Simulation summary

Q: What does PBE give for the neutral V_Ga defect in 2H-silver gallium oxide (32-atom cell, from the pure elements)?
A: The defect formation energy is 7.83 eV.

Task: estimate the PBE result for the Sb_Si defect in NaGaSi2O6 (space group C2/c, No. 15) (25% Sb).
Answer: lattice constant a 10.43 Å, lattice constant b 9.240 Å, lattice constant c 5.366 Å, mean distance from the doped site to its 4 nearest neighbours 2.039 Å and change in volume per atom 12.84 %

Q: What does PBE+D3(BJ) give for the Fe_Mo defect in 2H-molybdenum disulfide (space group P6_3/mmc, No. 194) (1 in 8)?
A: The largest spin moment on one atom is 1.754 μB.

Q: What does SevenNet-l3i5+D3(BJ) (machine-learned potential) give for the (1 0 0) GeSiO4 surface (space group Pmn2_1, No. 31) (8.3 Å film)?
A: The surface energy is 2.33 J/m2.